Calculated properties

Within DFT-PBEsol, the (0001) surface of hexagonal Mn3Ni (P63/mmc) (5.9 Å thick) (remark: doubtful) is found to have a work function Φ of 5.27 eV.

Within DFT-r2SCAN, a neutral cobalt antisite on the manganese site in tetragonal V2MnCo9 (P4/mmm) (pure-element reservoirs, 48-atom supercell) (remark: doubtful) is found to have a defect formation enthalpy ΔHf of -0.07 eV.

Ta substituting for Hf in vacancy-ordered double perovskite Rb2HfCl6 (Fm-3m) (1 in 4) was studied in DFT-PBEsol, where its total spin moment per cell equals 1 Bohr magnetons and its largest local spin magnetic moment μ_spin equals 0.582 Bohr magnetons.

The (001) surface of monoclinic Au2Cu3Al2 (C2/m) (18.9 Å thick) was studied in DFT-HSE06, where its computed energy band gap equals 0.00 eV.

Within DFT-HSE06, the (001) surface of tetragonal Ti4PdS8 (I-4m2) (9.9 Å thick) (remark: doubtful: it includes the strain energy of another functional's geometry) is found to have a surface energy σ of 0.32 J/m2.

Within DFT (LDA), oxygen replacing fluorine (1-fold site) in orthorhombic palladium tetrafluoride (Fdd2) (doped with 12.5% oxygen) (remark: doubtful) is found to have a computed maximum bandgap in the neighbourhood of the Fermi energy of 0.577 eV.

zinc-blende tin carbide was studied in r2SCAN-L, where its volume per atom equals 16.2 Å^3/atom.

A neutral lanthanum vacancy (13-fold site) in orthorhombic La2RhPtZn4 (Amm2) (simulation box of 32 atoms) was studied in DFT-r2SCAN, where its average displacement of first-nearest-neighbor atoms away from the defect site equals -0.113 angstrom and its displacement d_max of the most displaced host atom equals 0.350 angstrom.